Simulation summary

Calculations on orthorhombic LiCuMnTe2 (space group Fdd2, #43) with DFT-r2SCAN yield a formation energy of -0.55 eV per atom.
Calculations on NiAs-type MgO (space group P63/mmc, #194) with r²SCAN+U yield a formation energy of -2.89 eV per atom. In the lab, MgO (fcc, Fm-3m) shows a formation enthalpy of -143.84 kcal/mol (298 K).
Calculations on orthorhombic LiMnP (space group Pnma, #62) with r²SCAN+rVV10 yield a formation energy of -0.74 eV per atom.
Calculations on hexagonal Sc3Mn3SiP2 (space group P-62m, #189) with DFT-r2SCAN yield a formation energy of -0.99 eV per atom.
With DFT-PBE, we obtain for ErRuSn (space group Pnma) a formation energy of -0.53 eV per atom.
Calculations on Rb3TaTe4 (space group I-43m) with r²SCAN+rVV10 yield a formation energy of -0.94 eV per atom.
With DFT-PBE, we obtain for rhombohedral CeZr4N5 (space group R-3m, #166) a formation energy of -1.70 eV per atom.
With r²SCAN+U, we obtain for monoclinic RbBaNiO3 (space group C2/m, #12) a formation energy of -1.78 eV per atom.
With DFT-r2SCAN, we obtain for orthorhombic CeTl (space group Cmcm, #63) a formation energy of -0.42 eV per atom.
Calculations on orthorhombic CrOCl (space group Pmmn, #59) with PBE+U yield a formation energy of -1.93 eV per atom. As measured, it has a formation enthalpy of -139 kcal/mol.
Calculations on BaRh2Sb2 (space group I4/mmm) (no spin) with DFT-r2SCAN yield a formation energy of -0.77 eV per atom.
With DFT-r2SCAN, we obtain for tetragonal YHfAs (space group I4/mmm, #139) a formation energy of -1.03 eV per atom.
Calculations on CaYFe3O8 (space group P1) with DFT-r2SCAN yield a formation energy of -2.25 eV per atom.
With DFT-r2SCAN, we obtain for tetragonal La2Cr2O3Se2 (space group I4/mmm, #139) a formation energy of -2.46 eV per atom.
With r²SCAN+rVV10, we obtain for tetragonal BaRh4P4 (space group P4/mmm, #123) a formation energy of -0.88 eV per atom.
With DFT-r2SCAN, we obtain for trigonal LiAg2Se2 (space group P-3m1, #164) a formation energy of -0.42 eV per atom.